Calculated properties

Compound  Case  Functional  Remark  Initial-state O 1s binding energy relative to the average for oxygen in the defect-free film [eV]  Defect-induced initial-state shift in the O 1s binding energy of the same atom [eV]
In-Zn-O in the amorphous phase (In:Zn at. ratio 1:5)  O atom (bonded to 4 Zn; 2.79 Å from the defect) at interstitial H (charge -1; as H on metal; nearest metals Zn at 1.7 Å, Zn at 1.9 Å, Zn at 2.3 Å, Zn at 2.6 Å and Zn at 3.1 Å)  r2SCAN  not checked against measurements; a learned potential made the glass; usually not the lowest form at this charge; without the cell's charged background, about 0.2 eV higher per unit of positive charge; with the core hole its sign may differ  0.01  -0.22
low-density non-crystalline InGaZnO4 (mass density 5.53 g/cm³)  O atom (bonded to 2 In and 1 Ga; 3.02 Å from the defect) at an O vacancy holding two H (charge +2; as one H on metal and a hydroxyl; the missing O was bonded to 4 In; nearest metals In at 2.3 Å, In at 2.3 Å, In at 2.3 Å, In at 2.6 Å and Ga at 3.6 Å)  r2SCAN  not checked against measurements; a learned potential made the glass; without the cell's charged background, about 0.2 eV higher per unit of positive charge; with the core hole its sign may differ  0.64  0.43
a-In–Ga–Zn–O with cation ratio In:Ga:Zn = 5:1:3  O atom (bonded to 4 In; 3.23 Å from the defect) at interstitial H (charge +1; as a hydroxyl; nearest metals In at 2.5 Å, In at 2.7 Å, Zn at 2.8 Å, In at 2.9 Å and In at 3.0 Å)  r2SCAN  not checked against measurements; a learned potential made the glass; without the cell's charged background, about 0.2 eV higher per unit of positive charge; with the core hole its sign may differ  0.35  0.10
a-In–Ga–Zn–O with cation ratio In:Ga:Zn = 5:1:6  O atom (bonded to 4 Zn; 2.66 Å from the defect) at an O vacancy holding one H (charge +1; as H on metal; the missing O was bonded to 1 In, 1 Ga and 2 Zn; nearest metals Ga at 1.8 Å, Zn at 2.0 Å, In at 2.1 Å, Zn at 2.7 Å and Zn at 3.0 Å)  r2SCAN  not checked against measurements; a learned potential made the glass; without the cell's charged background, about 0.2 eV higher per unit of positive charge; with the core hole its sign may differ  0.41  0.57
amorphous Ga-Zn oxide (Ga:Zn = 1:2)  O atom (bonded to 1 Ga and 3 Zn; 2.81 Å from the defect) at interstitial H (charge +1; as a hydroxyl; nearest metals Zn at 2.5 Å, Zn at 2.5 Å, Zn at 2.7 Å, Zn at 2.9 Å and Zn at 3.2 Å)  r2SCAN  not checked against measurements; a learned potential made the glass; includes a lasting rearrangement of the glass; without the cell's charged background, about 0.2 eV higher per unit of positive charge; with the core hole its sign may differ  -0.07  0.00
a-In–Ga–Zn–O with cation ratio In:Ga:Zn = 4:2:3  O atom (bonded to 3 In and 1 Zn; 3.55 Å from the defect) at interstitial H (charge -1; as a hydroxyl; nearest metals In at 2.4 Å, In at 2.5 Å, Ga at 2.9 Å, Ga at 2.9 Å and In at 3.1 Å)  r2SCAN  not checked against measurements; a learned potential made the glass; it may ionize in a larger cell; metals trap two of the electrons, and in HSE06 such forms are almost never as stable as charge +1; includes a lasting rearrangement of the glass; without the cell's charged background, about 0.2 eV higher per unit of positive charge; with the core hole its sign may differ  -0.06  0.01
a-In–Ga–Zn–O with cation ratio In:Ga:Zn = 2:1:1  O atom (bonded to 4 In; 3.96 Å from the defect) at interstitial H (charge +1; as a hydroxyl; nearest metals Zn at 2.5 Å, In at 2.5 Å, In at 2.6 Å, Ga at 2.7 Å and In at 3.1 Å)  r2SCAN  not checked against measurements; a learned potential made the glass; without the cell's charged background, about 0.2 eV higher per unit of positive charge; with the core hole its sign may differ  0.50  0.17
amorphous Ga2O3  O atom (bonded to 3 Ga; 2.61 Å from the defect) at interstitial H (charge +1; as a hydroxyl; nearest metals Ga at 2.3 Å, Ga at 2.6 Å, Ga at 2.7 Å, Ga at 2.8 Å and Ga at 2.9 Å)  r2SCAN  not checked against measurements; a learned potential made the glass; includes a lasting rearrangement of the glass; without the cell's charged background, about 0.2 eV higher per unit of positive charge; with the core hole its sign may differ  -0.08  -0.06
a-In–Ga–Zn–O with cation ratio In:Ga:Zn = 1:1:2  O atom (bonded to 2 In and 2 Zn; 2.92 Å from the defect) at an O vacancy holding two H (charge +2; as one H on metal and a hydroxyl; the missing O was bonded to 1 In and 3 Zn; nearest metals Zn at 2.0 Å, Zn at 2.0 Å, In at 2.1 Å, Zn at 2.4 Å and Zn at 3.6 Å)  r2SCAN  not checked against measurements; a learned potential made the glass; without the cell's charged background, about 0.2 eV higher per unit of positive charge; with the core hole its sign may differ  -0.06  0.10
amorphous In-Ga-Zn oxide (In:Ga:Zn = 1:3:2)  O atom (bonded to 2 Ga and 1 Zn; 2.35 Å from the defect) at interstitial H (charge +1; as a hydroxyl; nearest metals Ga at 2.4 Å, Zn at 2.5 Å, Zn at 2.8 Å, Zn at 2.9 Å and Zn at 2.9 Å)  r2SCAN  not checked against measurements; a learned potential made the glass; without the cell's charged background, about 0.2 eV higher per unit of positive charge; with the core hole its sign may differ  -0.14  0.09
amorphous In-Ga oxide (In:Ga = 3:1)  O atom (bonded to 4 In; 2.64 Å from the defect) at an O vacancy holding one H (charge +1; as H on metal; the missing O was bonded to 3 In and 1 Ga; nearest metals In at 2.0 Å, In at 2.2 Å, In at 2.3 Å, Ga at 2.9 Å and In at 3.7 Å)  r2SCAN  not checked against measurements; a learned potential made the glass; without the cell's charged background, about 0.2 eV higher per unit of positive charge; with the core hole its sign may differ  0.28  0.24